Simulation summary

[r²SCAN+rVV10] InSbSe2(10-14) surface in R-3m, no. 166: surface energy = 0.35 J/m^2
[r2SCAN] MoP in P-6m2, (20-21) surface: surface energy = 2.26 J/m^2
[r2SCAN] VO in Pmmn, (201) surface: surface energy = 1.91 J/m^2
[r2SCAN] KNaSO4(10-10) surface in P3m1, no. 156 (remark: perhaps lowered by a distortion): surface energy = 0.39 J/m^2
[r2SCAN] monoclinic iron germanide(100) surface: surface energy = 1.22 J/m^2
[r2SCAN] Zr7Ir3(11-20) surface in P63mc, no. 186: surface energy = 1.80 J/m^2
[r2SCAN] Sr6BiAl(BO3)6(10-11) surface in R-3, no. 148: surface energy = 1.09 J/m^2
[r2SCAN] Ce2Rh4Pt2B(101) surface in P4/mmm, no. 123: surface energy = 1.87 J/m^2
[r2SCAN] Nb4Fe3(10-13) surface in P6/mmm, no. 191: surface energy = 2.63 J/m^2
[r2SCAN] YCuPb in P63mc, (20-23) surface: surface energy = 1.23 J/m^2
[r2SCAN] Co8Pt3 in C2/m, (001) surface: surface energy = 2.06 J/m^2
[r²SCAN+rVV10] ordered CdSe0.8S0.2(11-21) surface in P3m1, no. 156: surface energy = 0.51 J/m^2
[r²SCAN+rVV10] GaNb4Te4Se4(02-21) surface in R3m, no. 160 (remark: may be polar): surface energy = 0.63 J/m^2
[r²SCAN+rVV10] RhPS(110) surface in P213, no. 198: surface energy = 2.10 J/m^2
[r2SCAN] ZnAl2Se2S2(121) surface in Imma, no. 74: surface energy = 0.54 J/m^2
[r2SCAN] LaBi2O4Cl in P21/c, (100) surface: surface energy = 0.28 J/m^2
[r2SCAN] V2GeC in P63/mmc, (10-11) surface: surface energy = 2.05 J/m^2
[r²SCAN+D4] C2F6 in C2/m, (010) surface: surface energy = 0.06 J/m^2
[r2SCAN] Ti2NbSi in P42/n, (110) surface: surface energy = 2.06 J/m^2
[r2SCAN] diniobium carbide(100) surface in Pnma, no. 62: surface energy = 3.30 J/m^2
[r2SCAN] Sr3NiNb2O9 in P-3m1, (01-12) surface: surface energy = 1.09 J/m^2
[PBEsol] Nb3Mn3C(111) surface in Fd-3m, no. 227: surface energy = 2.86 J/m^2
[r²SCAN+rVV10] C14H12N4S2F2(001) surface in P-1, no. 2: surface energy = 0.17 J/m^2
[r²SCAN+rVV10] Cd2Ge2Sb3P in C2, (210) surface: surface energy = 0.63 J/m^2